Calculated properties

## W2V2O11 in Pnma
DFT-r2SCAN results
formation enthalpy: -2.29 eV per atom

## rhombohedral perovskite AlBiO3
r2SCANh results
formation enthalpy: -2.25 eV per atom

## AlFe2B2 in I41/amd
DFT-r2SCAN results
formation enthalpy: -0.31 eV per atom

## PdH2S4 in C2/m
r2SCAN+rVV10 results
formation enthalpy: -0.12 eV per atom

## Ta3SiN in Cmcm
DFT-r2SCAN results
formation enthalpy: -0.84 eV per atom

## rock-salt SrTe in Fm-3m
r2SCAN+rVV10 results
formation enthalpy: -2.04 eV per atom

## Th2K2O5 in C2/m
DFT-r2SCAN results
formation enthalpy: -3.16 eV per atom

## Ba2NbAs3 in Pnma
r2SCAN+rVV10 results
formation enthalpy: -1.11 eV per atom

## CrGd2O6 in C2/c
DFT-r2SCAN results
formation enthalpy: -2.94 eV per atom

## Ga2Ra2Se5 in Pbca
r2SCAN+rVV10 results
formation enthalpy: -1.48 eV per atom

## Co2LaNaO5 in Pnma
r2SCAN+U results
formation enthalpy: -2.06 eV per atom

## PdHf10C8S4 in P2/m
DFT-r2SCAN results
formation enthalpy: -1.18 eV per atom

## In24Ba28OSe19 in Cm
r2SCAN+rVV10 results
formation enthalpy: -1.56 eV per atom

## Sn7Co16Fe7LiP in F-43m
DFT-r2SCAN results
formation enthalpy: -0.09 eV per atom

## TiLuCaO4F in Pnma
DFT-HSE06 results
formation enthalpy: -3.53 eV per atom

## Ga16Co7Sc in I4/mmm
DFT-r2SCAN results
formation enthalpy: -0.17 eV per atom